Simulation summary

monoclinic Ca<sub>2</sub>O<sub>6</sub>TaV (P2<sub>1</sub>/c)
functional: r2SCAN
formation energy per atom: -3.20 eV per atom